formula; symmetry; theory; result
BaCd3Se4; Pm-3m; MACE-MPA-0 (machine-learned potential); energy of formation -0.73 eV per atom
CuCo; P-6m2; WC; "density of states within about 0.2 eV of the Fermi level 1.022 states/eV per atom; mean Fermi velocity 3.205 10⁵ m/s; spin polarisation near the Fermi level -67.56 %; largest spin moment on one atom 1.715 μB"